Simulation summary

With PBEsol, we obtain for LaPd₂Zn₂ (space group I4/mmm) a density of states within about 0.2 eV of the Fermi level of 0.466 states/eV per atom.